compound, symmetry, case, method, remark, volume [Å3/atom]
Ge2Si5C5, Cm, external pressure of 4 GPa, GGA-PBE, "doubtful: the cells may differ in a second way, such as a distortion that only some of them made, so their differences needn't come from the stated change", 12.9